DFT results

We ran HSE on Ta3Rh (Cmcm) and found that its near-Fermi-level density of states (DOS, window half-width ≈ 0.2 eV) is 0.457 states/eV per atom. When Au3Cd (I4/mmm) (uniaxially strained by -2% along [110]) is calculated with DFT-LDA, the near-Fermi-level density of states (DOS, window half-width ≈ 0.2 eV) is 0.300 states/eV per atom, the mean Fermi velocity ⟨vF⟩ is 12.57 10⁵ m/s, the E_strained − E_unstrained is 2.725 meV per atom and the stress along the uniaxial loading direction (positive for tension) is -1.887 GPa. When CSi4 (Imm2) is calculated with TPSS, the near-Fermi-level density of states (DOS, window half-width ≈ 0.2 eV) is 0.052 states/eV per atom. We ran GGA-PBEsol on Ti2Mn2Ir2GaAl (P-4m2) (in the unit cell of Ti2Mn2Co2GaAl) and found that its near-Fermi-level density of states (DOS, window half-width ≈ 0.2 eV) is 0.773 states/eV per atom, its spin polarization around the Fermi energy is -79.83 %, its maximum atom-resolved spin moment is 0.923 Bohr magnetons, its magneto-crystalline anisotropy energy per atom (positive values indicate an easy axis) is 0.002 meV per atom, its K_MCA (> 0 for an easy axis) is 0.026 MJ/m³ and its mL (most magnetic element) is 0.077 Bohr magnetons. We ran GGA-PBEsol on TaOsAgO6 (P312) (-1% biaxial strain parallel to (0001)) and found that its near-Fermi-level density of states (DOS, window half-width ≈ 0.2 eV) is 0.444 states/eV per atom, its spin polarization around the Fermi energy is 31.79 %, its maximum atom-resolved spin moment is 1.221 Bohr magnetons, its E_strained − E_unstrained is 1.981 meV per atom and its ⟨σ∥⟩ (tension positive) is -2.363 GPa. We ran TASK on rhombohedral perovskite LaCuO3 and found that its near-Fermi-level density of states (DOS, window half-width ≈ 0.2 eV) is 0.245 states/eV per atom. When TaCoPt2Al4 (P4/mmm) is calculated with r²SCAN, the near-Fermi-level density of states (DOS, window half-width ≈ 0.2 eV) is 0.377 states/eV per atom, the spin polarization around the Fermi energy is 2.29 % and the maximum atom-resolved spin moment is 1.260 Bohr magnetons. When Al4N2AsSb (Pmm2) (+2% biaxial strain in the (100) plane, other dimensions held) is calculated with DFT-LDA, the near-Fermi-level density of states (DOS, window half-width ≈ 0.2 eV) is 0.229 states/eV per atom.